We ran r2SCAN+rVV10 on La3FeAu(010) surface in C2/m (7.7 Å film) and found that its E_vac − EF is 2.65 eV.

When a 2D form of NbAsSe5 in P21/m (1 layer) is calculated with rev-vdW-DF2, the E_vac − EF is 4.86 eV.

We ran HSE06 on LaCuNiGe2(100) surface in P4/nmm (8.4 Å film) and found that its E_vac − EF is 3.99 eV.

When RuIr2Si2(11-20) surface in P-3m1 (11.9 Å film) is calculated with HSE06, the E_vac − EF is 4.94 eV.

When ZrMnGe(010) surface in Pnma (5.6 Å film) is calculated with vdW-DF-C09, the E_vac − EF is 3.73 eV.

When Y5Ru4Ni(101) surface in P4/mmm (13.2 Å film) is calculated with r2SCAN, the E_vac − EF is 3.19 eV.

We ran HISS on CrIr5(110) surface in P4/mmm (3.8 Å film) and found that its E_vac − EF is 5.65 eV.

We ran HSE06 on CaLa2Cu2O6(101) surface in I4/mmm (11.1 Å film) (remark: doubtful) and found that its E_vac − EF is 4.52 eV.

When the (110) surface of AgCu2Al in P4mm (8.7 Å film) is calculated with r2SCAN, the E_vac − EF is 4.70 eV.

We ran WC on a slab cut parallel to the (001) plane of TiGe (about 9 Å thick) and found that its E_vac − EF is 3.77 eV.

We ran rVV10 on a sheet of ZrSnS2Te2 in Pm (5 layers) (remark: doubtful) and found that its E_vac − EF is 5.67 eV.

We ran PBEsol on ScNiSn(10-10) surface in P-62m (12.3 Å film) and found that its E_vac − EF is 3.78 eV.

We ran MS-PBEl on MoIr2Al(110) surface in P4/mmm (8.0 Å film) and found that its E_vac − EF is 4.75 eV.

When ZrPt7Ge2(100) surface in I4/mmm (6.0 Å film) is calculated with r2SCAN+D3(BJ), the E_vac − EF is 4.96 eV.

When Ti5Ru6Al(001) surface in Immm (12.9 Å film) is calculated with r2SCAN, the E_vac − EF is 4.58 eV.

We ran r2SCAN on Li3In2(10-11) surface in R-3m (7.8 Å film) and found that its E_vac − EF is 3.25 eV.

When Sr2Cu(101) surface in I4/mmm (11.0 Å film) is calculated with rev-vdW-DF2, the E_vac − EF is 2.59 eV.

We ran PBEsol on a slab cut parallel to the (11-20) plane of Mg4PtPdGe2 (about 9 Å thick) and found that its E_vac − EF is 4.14 eV.

We ran r2SCAN on L12 CoPt3(111) surface (4.4 Å film) and found that its E_vac − EF is 5.38 eV.

We ran PBEsol on Hf2TaSi2(100) surface in P4/mbm (13.6 Å film) and found that its E_vac − EF is 4.04 eV.

When the (110) surface of Y4ZnAl3 in P4/mmm (5.0 Å film) is calculated with PBEsol, the E_vac − EF is 3.12 eV.

We ran r2SCAN+SOC on the (100) surface of Pd8SbSe2 in C2/m (13.9 Å film) and found that its E_vac − EF is 4.75 eV.

When Ca4Al2N(110) surface in I41/amd (8.5 Å film) is calculated with TM, the E_vac − EF is 2.76 eV.

We ran HSE03+SOC on Sc2HfIn(110) surface in P4/mmm (6.9 Å film) and found that its E_vac − EF is 3.78 eV.

When Cr2As(100) surface in P4/nmm (5.2 Å film) is calculated with LDA (remark: doubtful), the E_vac − EF is 4.51 eV.

We ran MS1 on MoCo2Al(110) surface in P4/mmm (7.6 Å film) and found that its E_vac − EF is 4.62 eV.

We ran optPBE-vdW on Pd2AuAg2In2(100) surface in C2/m (9.1 Å film) and found that its E_vac − EF is 4.34 eV.

When WMoIrAg(001) surface in Pmma (9.8 Å film) is calculated with HSE06, the E_vac − EF is 4.14 eV.

We ran HSE06 on the (100) surface of CrRu2 in C2/m (13.9 Å film) and found that its E_vac − EF is 4.36 eV.

We ran rVV10 on a 2D form of TaPtS2Se2 in Cm (2 layers) (remark: doubtful) and found that its E_vac − EF is 4.94 eV.

We ran PBEsol on the point defect Ta(Ti) in a sheet of TiPtSe4 (1 in 6) and found that its E_vac − EF is 4.65 eV.

We ran BEEF-vdW on the (0001) surface of Ir3Cu2 in R-3m (10.7 Å film) and found that its E_vac − EF is 5.92 eV.